Calculated properties

Crystal  Space group  Method  Remark  net magnetization [μB/atom]
MgSc₂Te₂I₄  C2/m  r²SCAN+rVV10  -  0.00
RbTaO₂(OH)₂  P31m  PBE0  -  0.00
NaHgSb  F-43m  r2SCAN meta-GGA  -  0.00
Zn₂BeO₃ (zinc beryllium oxide)  Cmc2₁  HSE06 hybrid DFT  -  0.00
CuSbTe₂  P6₃mc  HSE06 hybrid DFT  -  0.00
Li₃PO₂S₂  Pca2₁  r2SCAN meta-GGA  -  0.00
Th-Pt-Bi compound ThPtBi  F4̄3m  GGA-PBE  -  0.00
Li-Pd-Ag compound Li₂PdAg₃  P3̄m1  r2SCAN meta-GGA  -  0.00
Zr-Cu compound ZrCu₂  I4/mmm  GGA-PBE  -  0.00
PbBiScSe₄ (lead bismuth scandium selenide)  P2/m  r²SCAN+rVV10  -  0.00
SrZnPH  P4/nmm  HSE06 hybrid DFT  -  0.00
Be(CN)2  P-43m  r2SCAN meta-GGA  -  0.00
NaCl-type TbAs  -  r²SCAN+rVV10  4f moments left out  0.00
SrBiO₂I  I4mm  r2SCAN meta-GGA  -  0.00
Ag₃SBr₃Cl  C2  r²SCAN+rVV10  -  0.00
double perovskite Sr₂InTaO₆  -  r2SCAN meta-GGA  -  0.00